Simulation summary

crystal & system & theory & remark & lattice thermal conductivity at 300 K (1e21 defects/cm³) [W/(m K)] \\
\hline
4H-carborundum & Fe_C defect, 4H, k-site C, charge +1, 1 unpaired electron, off-centre Fe in a vacancy–interstitial-like arrangement, no electron–phonon scattering from free carriers, averaged over directions & PBEsol (partly with r²SCAN force constants) + T-matrix and Boltzmann transport & the same calculation in r2SCAN missed its lab check on dopants that give free carriers; the defect's scattering is probably a little low; leaves out scattering by the defect's spin or reorientation; may not be converged in the phonon mesh; rough, as it's largely extrapolated to long waves; from a small supercell, whose images affect the defect strongly & 42.0 \\